Within r2SCAN+rVV10, monoclinic MgSn$_{3}$PbSe$_{5}$ (No. 8) (remark: doubtful: it includes the strain energy of another functional's geometry) is found to have an energy of mixing from MgPb4Se5 and MgSn4Se5 in the C2/m structure of 1.977 meV/atom.